Li2AlGaC2 (P-4m2) was studied in DFT (PBEsol) (remark: doubtful), where its mean distance from Ga to its 4 nearest neighbours equals 2.148 Å.

In$_2$GaAs$_2$Sc$_3$N$_8$ (Pm) was studied in r2SCAN meta-GGA, where its mean distance from Ga to its 4 nearest neighbours equals 2.030 Å and its mean distance from As to its 4 nearest neighbours equals 2.179 Å.

Within r2SCAN meta-GGA, Cd$_2$AlGa$_3$S$_8$ (C2) is found to have a mean distance from Ga to its 4 nearest neighbours of 2.285 Å and a mean distance from Al to its 4 nearest neighbours of 2.257 Å.

In$_3$GaAlP$_4$As (Cm) was studied in r2SCAN meta-GGA, where its mean distance from Ga to its 4 nearest neighbours equals 2.395 Å and its mean distance from In to its 4 nearest neighbours equals 2.563 Å.

Within DFT (PBEsol), InGa$_2$Al$_2$P$_2$As$_3$ (Pm) is found to have a mean distance from Ga to its 4 nearest neighbours of 2.429 Å and a mean distance from In to its 4 nearest neighbours of 2.558 Å.

Within DFT (PBEsol), AlGa2BN4 (Amm2) is found to have a mean distance from Ga to its 4 nearest neighbours of 1.929 Å.

Within DFT (PBE), InGa3Al2N6 (Cm) is found to have a mean distance from Ga to its 4 nearest neighbours of 1.984 Å.

Ga$_3$Al$_2$N$_5$ (Cm) was studied in DFT (PBEsol), where its mean distance from Ga to its 4 nearest neighbours equals 1.947 Å.

BeGa$_2$O$_4$ (P2$_1$/m) was studied in DFT (PBE), where its mean distance from Ga to its 4 nearest neighbours equals 1.860 Å.

Within PBE+D3(BJ), In$_3$Al$_2$GaS$_2$Se$_4$ (Cm) is found to have a mean distance from Ga to its 4 nearest neighbours of 2.516 Å and a mean distance from Al to its 4 nearest neighbours of 2.492 Å.

InGaO$_3$ (Cm) was studied in DFT (PBE), where its mean distance from Ga to its 4 nearest neighbours equals 1.958 Å.

Within DFT-LDA, Al2GaNb3N8 (Pm) is found to have a mean distance from Ga to its 4 nearest neighbours of 1.923 Å and a mean distance from Al to its 4 nearest neighbours of 1.885 Å.

Within DFT (PBEsol), Al$_5$GaP$_2$As$_4$ (Cm) is found to have a mean distance from Ga to its 4 nearest neighbours of 2.419 Å and a mean distance from Al to its 4 nearest neighbours of 2.430 Å.

Within r2SCAN meta-GGA, ScInGa2Al2N6 (Cm) is found to have a mean distance from Ga to its 4 nearest neighbours of 1.981 Å and a mean distance from In to its 4 nearest neighbours of 2.112 Å.